Computed values

- RbAs [P2_12_12_1]: r2SCAN+rVV10 root-mean-square displacement of Rb along one axis at 0 K 0.058 angstrom, root-mean-square displacement of As along one axis at 0 K 0.049 angstrom
- Zr2MnIn [Pmma]: r²SCAN density of states at the Fermi level 0.35 per eV per atom
- SnTe3O8 [Ia-3], Sb on Sn's site, in the growth that favours it most: r2SCAN with HSE06 band edges defect formation energy of the 0 charge state for E_F at the valence band edge 0.98 eV
- BaTa2O3(AsO4)2 [R-3m], valence-band holes: HSE06+SOC highest power factor normalised by the relaxation time at 600 K 26 ×10¹⁰ W/(m K² s), highest power factor normalised by the relaxation time at 900 K 29 ×10¹⁰ W/(m K² s)
- Co3Cr3Te2O16 [Cm]: r2SCAN+U saturation magnetization 0.32 T
- rhombohedral Bi2Te2Se(0001)/monoclinic Ga4GeO8(20-1): r2SCAN+rVV10 with HSE06 band edges (remark: this method missed its lab check) ΔE_c (Bi2Te2Se relative to Ga4GeO8) 0.14 eV
- GeSe2 [Fdd2]: r2SCAN+rVV10 and r2SCAN polaron-renormalized electron effective mass 2.4 mₑ, polaronic hole mass 4.8 mₑ
- MnFeSb [Pnma]: r2SCAN+SOC orbital magnetic moment of manganese with spins along the b axis 0.026 Bohr magnetons, orbital magnetic moment of iron with spins along the b axis 0.071 Bohr magnetons, orbital magnetic moment of antimony with spins along the b axis 0.006 Bohr magnetons, orbital moment μ_L of Mn for spins parallel to [−0.46 0 1] 0.023 Bohr magnetons, orbital moment μ_L of Fe for spins parallel to [−0.46 0 1] 0.067 Bohr magnetons, orbital moment μ_L of Sb for spins parallel to [−0.46 0 1] 0.007 Bohr magnetons
- Ba3Ta6Si4O26 [P-62m], at 600 K: r²SCAN κ_lat 1.8 W m⁻¹ K⁻¹, k_L (no isotope scattering) 1.9 W m⁻¹ K⁻¹, polycrystalline lattice thermal conductivity (100 nm grain size) 1.7 W m⁻¹ K⁻¹, lattice thermal diffusivity α_L 0.69 mm²/s, heat-capacity-weighted anharmonic linewidth (% of frequency) 6.0, third-order force as a percentage of the second-order force for classical thermal displacements 19
- MnTaS4 [P2/m]: r2SCAN+SOC orbital moment μ_L of Mn for spins parallel to [1 0 −0.06] -0.003 Bohr magnetons, orbital moment μ_L of Ta for spins parallel to [1 0 −0.06] -0.017 Bohr magnetons, orbital moment μ_L of Mn for spins parallel to [0.38 0 1] 0.003 Bohr magnetons, orbital moment μ_L of Ta for spins parallel to [0.38 0 1] -0.020 Bohr magnetons
- Rb3Ag2CuCl8 [C2/m]: r2SCAN+U+rVV10 average volume per atom 28 Å^3/atom
- IrSbS [Pca2_1], Ir-193 Mossbauer data: r²SCAN nuclear quadrupole splitting of Ir -1.10 mm/s, zz component of the Ir electric-field-gradient tensor in its principal axis system -6.85 ×10²¹ V/m², (V_xx − V_yy)/V_zz at the Ir site 0.51
- L12 Cu3Au [Pm-3m], neutral Au vacancy, Au-rich: r²SCAN (remark: ends as Cu on Au's site, 4.6 Å from a vacancy of Cu) total magnetic moment change ΔM 0.0 Bohr magnetons
- La2IrAl3 [P63/mmc]: r²SCAN zz component of the Ir electric-field-gradient tensor in its principal axis system 5.05 ×10²¹ V/m², (V_xx − V_yy)/V_zz at the Ir site 0.00
- monoclinic HfZrO4(001) [ferroelectric hafnia (100)] deposited on rhombohedral Sb2TeSe2(0001): r2SCAN+rVV10 dipole potential step across the interface 0.21 eV
- HfZr2Pt [P4/mmm]: r²SCAN zz component of the Pt electric-field-gradient tensor in its principal axis system -21.4 ×10²¹ V/m², (V_xx − V_yy)/V_zz at the Pt site 0.00